DFT results

Formula	Space group	Case	Method	Remark	Result
Mo6Ti(001) surface	Fmmm	15.4 Å thin film	PET-OMat-S (machine-learned potential)	-	specific surface energy 2.82 J/m2
Cu2HfSc3(110) surface	P4/mmm	9.0 Å thin film	vdW-DF	-	work function φ 2.84 eV
YZnGa5	P4/mmm	neutral Ga vacancy (11-fold site), 28-atom cell	r²SCAN	-	DOS near E_F (about ±0.4 eV) 0.334 states/eV per atom
Zn3Mg2Se2Te3(11-20) surface	R3m	4.3 Å thin film	HISS+SOC	doubtful: it includes the strain energy of another functional's geometry	specific surface energy 0.27 J/m2